Computed values

When an N DB with two Si back bonds near the Si2N2O/(001) Si interface (d_int = 0.4 Å (in a-Si2N2O, from interface #1)) is calculated with HSE06 (remark: one site in one model; shallow levels aren't counted; the defect moves or rebonds away from this site), the equilibrium charge state at EF = E_VBM of Si is 1 e and the stable charge state at the Si CBM is 0.00 e.
When F-bearing a-SiO2 + 0.7 HF(ads)/nm² in a rearranged geometry (1.45 nm² supercell) is calculated with rev-vdW-DF2//r2SCAN+rVV10 (remark: a rebuilt layer, which a real surface needn't reach; one patch of a glass that a learned potential made), the modification-induced vacuum level shift, measured against the potential deep inside the slab is -0.23 eV.